DFT results

formula, space group, system, theory, remark, activation energy for net-transport (non-tracer) diffusion of Y along the c axis at 300 °C [eV], "lg D of Y parallel to c at 100 °C, mass-transport diffusivity rather than tracer diffusivity, D in cm² s⁻¹", "lg D of Y parallel to c at 300 °C, mass-transport diffusivity rather than tracer diffusivity, D in cm² s⁻¹", "lg D of Y parallel to c at 400 °C, mass-transport diffusivity rather than tracer diffusivity, D in cm² s⁻¹", pre-exponential factor of the net-transport (non-tracer) diffusion coefficient of Y along the c axis [cm²/s], activation volume for net-transport (non-tracer) diffusion of Y along the c axis [atomic volumes]
hexagonal Al-Y compound Al₃Y, "P6₃/mmc, #194", 0.2 at.% Al-rich, r2SCAN + transition-state theory with r2SCAN vibrations, this method missed its lab check on diffusion in compounds; a lower path may exist, 3.56, -50.1, -33.4, -28.7, 0.009, 1.18